Calculated properties

| Compound | Space group | System | Method | Remark | Conduction-band effective mass [m_0] |
|---|---|---|---|---|---|
| Ga3InAl2N6 | P31m | - | DFT (PBEsol) | - | 0.20 |
| ordered W0.25Mo0.75S2 | Cm | - | DFT (PBE) | - | 0.75 |
| ScAlO3 | R3c | - | r²SCAN+D3(BJ) | - | 3.15 |
| tetradymite-type Bi2Se2Te | - | two-dimensional structure, 2-layer stack | LDA (VWN) | - | 0.08 |
| SnMg2SiO6 | R3 | - | DFT (PBEsol) | - | 0.37 |
| KNaZn2F6 | Fm-3m | - | vdW-DF-C09 | - | 0.45 |
| Nb2VTaO10 | Pm | - | DFT (PBE) | doubtful | 1.67 |
| ordered W0.5Mo0.5S2 | Pmmn | - | DFT (PBE) | doubtful | 0.66 |